Computed values

Sc5MgP6 in C2/m, No. 12 | r2SCAN | interband ε2 (3 eV): 11 | interband ε2 (5 eV): 9.3